Mo (110), bare, butanal adsorbed, 1.12 nm² supercell by optB88-vdW//r2SCAN+rVV10 (remark: not checked against measurements) => molecular adsorption energy (negative if bound) -2.25 eV